First-principles data

When F_{i} diffusion in hexagonal osmium (P63/mmc, hexagonal) (highest-lying saddle-point configuration for fluorine migration in the [001] direction, 6-fold coordinated by osmium) is calculated with r²SCAN, the closest F-Os contact is 2.15 Å, the F offset from the nearest ideal Os position is 1.92 Å and the site-to-site distance d for the F jump is 0.85 Å.